Simulation summary

According to PW6B95-D3(BJ)//ωB97X-D3(BJ), the gas-phase protolysis NiCp2 + CH3C(O)OH → Ni(CH3C(O)O)Cp + CpH (remark: the same calculation in ωB97M-V missed its lab check on activation energies) has a Δ‡H at 298 K (triplet PES, referenced to separated reactants) of 76.8 kJ/mol.

According to ωB97M-V//ωB97X-D3(BJ), the gas-phase protolysis PtH(CH3)2Cp + H2 → PtH2(CH3)Cp + CH4 (remark: this method missed its lab check on activation energies; part of the path wasn't followed, so the barrier may be higher) has a H(TS) − H(separated reactants) at 298 K on the singlet (S = 0) surface of 194.8 kJ/mol.

According to r²SCAN-D4//ωB97X-D3(BJ), the reaction ScBr3(g) + Si2Cl6(g) → Sc(SiCl3)Br2(g) + SiBrCl3(g) (remark: not checked against measurements) has a H(TS) − H(separated reactants) at 298 K on the singlet (S = 0) surface of 75.5 kJ/mol.

According to r²SCAN-D4//ωB97X-D3(BJ), the gas-phase insertion RhH(CO)4 + SiF2 → Rh(SiHF2)(CO)4 (remark: the same calculation in ωB97M-V missed its lab check on activation energies) has a H(TS) − H(separated reactants) at 298 K on the singlet (S = 0) surface of 51.7 kJ/mol.

At the r²SCAN-D4//ωB97X-D3(BJ) level, the ligand redistribution SiH2F2(g) + AlH3(g) → SiH3F(g) + AlH2F(g) (remark: not checked against measurements) shows a H(TS) − H(separated reactants) at 298 K on the singlet (S = 0) surface of -23.2 kJ/mol.

At the PW6B95-D3(BJ)//ωB97X-D3(BJ) level, the gas-phase reaction of Co(CH2CHCH2)(CO)3 with HN(CH3)2 to form Co(N(CH3)2)(CO)3 by proton transfer and CH3CHCH2 elimination (remark: the same calculation in ωB97M-V missed its lab check on activation energies) shows a Δ‡H at 298 K (triplet PES, referenced to separated reactants) of 126.8 kJ/mol.

According to PBE0-D3(BJ)//ωB97X-D3(BJ), the gas-phase reaction of RuF5 with (CH3)3CNH2 to form Ru((CH3)3CNH)F4 by proton transfer and HF elimination (remark: the same calculation in ωB97M-V missed its lab check on activation energies; spin-contaminated) has a ΔH‡(298 K) relative to separated reactants on the doublet surface of -39.2 kJ/mol.

According to PW6B95-D3(BJ)//ωB97X-D3(BJ), the gas-phase abstraction Ru(cymene)(chd) + OH → Ru(cyclo[C(CH(CH2)(CH3))CHCHC(CH3)CHCH])(chd) + H2O (chd: 1,3-cyclohexadiene, cymene: p-cymene) (remark: the same calculation in ωB97M-V missed its lab check on activation energies) has a ΔH‡(298 K) relative to separated reactants on the doublet surface of -13.6 kJ/mol.

At the r²SCAN-D4//ωB97X-D3(BJ) level, the gas-phase abstraction Ru(Me-amd)2(CO)2 + CH3 → Ru(CH3NC(CH2)NCH3)(Me-amd)(CO)2 + CH4 (Me-amd: N,N'-dimethylacetamidinate) (remark: the same calculation in ωB97M-V missed its lab check on activation energies) shows a ΔH‡(298 K) relative to separated reactants on the doublet surface of 23.5 kJ/mol.

At the PBE0-D3(BJ)//ωB97X-D3(BJ) level, WF6 + HBr → WBrF5 + HF (gas-phase protonolysis) (remark: the same calculation in ωB97M-V missed its lab check on activation energies; part of the path wasn't followed, so the barrier may be higher) shows a H(TS) − H(separated reactants) at 298 K on the singlet (S = 0) surface of 102.2 kJ/mol.

At the ωB97M-V//ωB97X-D3(BJ) level, the reaction Ti(CH3)Cl3(g) + SiH2Cl2(g) → Ti(SiHCl2)(CH3)Cl2(g) + HCl(g) (remark: not checked against measurements) shows a H(TS) − H(separated reactants) at 298 K on the singlet (S = 0) surface of 189.3 kJ/mol.

According to PBE0-D3(BJ)//ωB97X-D3(BJ), the oxidative addition reaction RhCl(PF3) + CH3OH → RhH(CH3O)Cl(PF3) in the gas phase (remark: the same calculation in ωB97M-V missed its lab check on activation energies) has a Δ‡H at 298 K (triplet PES, referenced to separated reactants) of 111.5 kJ/mol.